{"formula": "Cu2SiS3", "sg": "Cmc21, No. 36", "observed": "Cu2SiS3 (phase not stated): band gap = 2.56 eV", "xc": "HSE", "theoretical band-gap energy [eV]": 2.41}
{"formula": "TaNb38O40", "sg": "P4", "case": "neutral O vacancy, O-rich", "xc": "r²SCAN", "defect formation energy [eV]": 0.71}
{"formula": "Mg3Fe8Ti(SO4)8F8", "sg": "P1", "xc": "r2SCAN+U", "mass density [g/cm^3]": 3.37, "formation energy ΔEcp relative to the most competing phases [meV/atom]": 85}
{"formula": "Li8Zn4GaGe2VS16", "sg": "P-42m, No. 111", "xc": "r2SCAN+rVV10", "average volume per atom [Å3/atom]": 19.5}
{"formula": "BiNiLi", "sg": "F-43m, No. 216", "xc": "r2SCAN+rVV10", "ΔEf [eV/atom]": -0.15}
{"formula": "MnYKO4", "sg": "Pbcm, No. 57", "xc": "r²SCAN", "mean surface energy of the equilibrium morphology [J/m²]": 0.44, "Wulff area fraction of the main facet family [%]": 73, "flatness of the equilibrium crystal shape": 4.71, "particle elongation (Gibbs–Wulff construction)": 1.03, "degree of sphericity of the equilibrium crystal habit": 0.61, "energy of formation of a 5 nm nanocrystal [eV/atom]": -2.594}
{"formula": "(101) Ag6GeO8S surface", "sg": "I41/amd, No. 141", "xc": "r²SCAN", "γ_surf [J/m²]": 0.49}
{"formula": "BiYO4", "sg": "P2/c, No. 13", "xc": "r2SCAN+rVV10", "ΔEf [eV/atom]": -2.28}
{"formula": "AuPS", "sg": "Pnma, No. 62", "xc": "r²SCAN", "incompressibility [GPa]": 34}
{"formula": "Fe4CoAs4", "sg": "I4/m", "xc": "r²SCAN", "modulus of rigidity (G) [GPa]": 27, "tensile modulus [GPa]": 72}
{"formula": "Al2ZnZr", "sg": "P4/mmm, No. 123", "xc": "r²SCAN", "ΔEf [eV/atom]": -0.52}
{"formula": "ordered Ge0.125Si0.875C", "sg": "R3m, No. 160", "case": "neutral Si vacancy (V_Si), Si-rich", "xc": "r²SCAN", "defect formation energy [eV]": 4.76}
{"formula": "Zn21Pd5", "sg": "Fmm2, No. 42", "xc": "r²SCAN", "theoretical band-gap energy [eV]": 0.00}
{"formula": "(112) ordered Hf0.25Zr0.75O2 surface", "sg": "P-1, No. 2", "xc": "r²SCAN", "γ_surf [J/m²]": 1.18}
{"formula": "Ga5FeY17GdO36", "sg": "Cm, No. 8", "xc": "HSE", "theoretical band-gap energy [eV]": 4.60}
{"formula": "La3Si6N11", "sg": "P4bm", "xc": "an estimate of Ce³⁺'s light (r2SCAN+U ΔSCF and a learned potential's force constants)", "estimated Stokes shift of the Ce³⁺ emission [eV]": 0.38, "predicted full width at half maximum of each of the two Ce³⁺ emission sub-bands at room temperature [meV]": 264}